NpSeBr (space group Pmmn, orthorhombic) by r²SCAN+rVV10 shifted to the HSE06 gap -> refractive index in the long-wavelength limit 2.29, high-frequency dielectric constant ε∞ 5.26, n at 589 nm 2.50, static electronic birefringence 0.246, refractive-index anisotropy at 589 nm 0.384, photon energy at which the direct absorption coefficient reaches 1 μm⁻¹ 2.41 eV
LiTlZnBr4 (space group P21/m, monoclinic) by r²SCAN shifted to the HSE06 gap with spin–orbit coupling -> refractive index in the long-wavelength limit 1.95, high-frequency dielectric constant ε∞ 3.82, n at 589 nm 2.01, static electronic birefringence 0.080, refractive-index anisotropy at 589 nm 0.094, νd 23
CsNiIrF6 (space group Imma, orthorhombic) by r²SCAN+U shifted to the HSE06 gap -> refractive index in the long-wavelength limit 1.62, high-frequency dielectric constant ε∞ 2.63, n at 589 nm 1.64, static electronic birefringence 0.044, refractive-index anisotropy at 589 nm 0.060, νd 39
CdSn2Cl6 (space group C2/m) by r²SCAN+rVV10 shifted to the HSE06 gap -> refractive index in the long-wavelength limit 2.14, high-frequency dielectric constant ε∞ 4.56, n at 589 nm 2.22, static electronic birefringence 0.076, refractive-index anisotropy at 589 nm 0.084, νd 19
Li4Sc3NpSe8 (space group R-3m, rhombohedral) by r²SCAN shifted to the HSE06 gap -> refractive index in the long-wavelength limit 2.65, high-frequency dielectric constant ε∞ 7.02, n at 589 nm 3.03, static electronic birefringence 0.336, refractive-index anisotropy at 589 nm 0.664, photon energy at which the direct absorption coefficient reaches 1 μm⁻¹ 1.57 eV
TiV2Cl6 (space group C2/m, monoclinic) by r²SCAN+U+rVV10 shifted to the HSE06 gap -> refractive index in the long-wavelength limit 1.90, high-frequency dielectric constant ε∞ 3.63, n at 589 nm 1.96, static electronic birefringence 0.108, refractive-index anisotropy at 589 nm 0.152, νd 17
SrZnV2O7 (space group P21/c) by r²SCAN shifted to the HSE06 gap -> refractive index in the long-wavelength limit 2.01, high-frequency dielectric constant ε∞ 4.06, n at 589 nm 2.07, static electronic birefringence 0.142, refractive-index anisotropy at 589 nm 0.154, νd 24
MgCdSe2 (space group P3m1) by r²SCAN+rVV10 shifted to the HSE06 gap -> refractive index in the long-wavelength limit 2.50, high-frequency dielectric constant ε∞ 6.25, n at 589 nm 2.80, static electronic birefringence 0.140, refractive-index anisotropy at 589 nm 0.188, photon energy at which the direct absorption coefficient reaches 1 μm⁻¹ 2.05 eV
BaGeB2Se6 (space group P1, triclinic) by r²SCAN shifted to the HSE06 gap -> refractive index in the long-wavelength limit 2.60, high-frequency dielectric constant ε∞ 6.78, n at 589 nm 2.81, static electronic birefringence 0.144, refractive-index anisotropy at 589 nm 0.223, νd 8.4
SrCaLaSbO6 (space group Pc, monoclinic) by r²SCAN shifted to the HSE06 gap -> refractive index in the long-wavelength limit 1.90, high-frequency dielectric constant ε∞ 3.60, n at 589 nm 1.92, static electronic birefringence 0.022, refractive-index anisotropy at 589 nm 0.023, νd 46
WCr2Si6 (space group C222) by r²SCAN shifted to the HSE06 gap -> refractive index in the long-wavelength limit 4.68, high-frequency dielectric constant ε∞ 21.9, n at 589 nm 6.28, static electronic birefringence 0.255, refractive-index anisotropy at 589 nm 1.801, photon energy at which the direct absorption coefficient reaches 1 μm⁻¹ 1.55 eV
C14H15N3O4 (space group P-1, triclinic) by r²SCAN+rVV10 shifted to the HSE06 gap -> refractive index in the long-wavelength limit 1.90, high-frequency dielectric constant ε∞ 3.62, n at 589 nm 2.08, static electronic birefringence 0.739, refractive-index anisotropy at 589 nm 1.087, photon energy at which the direct absorption coefficient reaches 1 μm⁻¹ 2.63 eV